TlIn₇P₈S₃₂(100) (I4̄, #82); HSE06, as a correction to r²SCAN+rVV10; HSE06 ionization potential of the most stable surface: 7.25 eV; electron affinity χ calculated with HSE06: 4.45 eV